DFT results

marcasite-type cobalt ditelluride, (001) slab, 7.8 Å film by DFT-PBE (remark: doubtful) => average DOS within approximately ±0.2 eV of the Fermi level 0.637 states/eV per atom, maximum site-projected spin moment 0.366 Bohr magnetons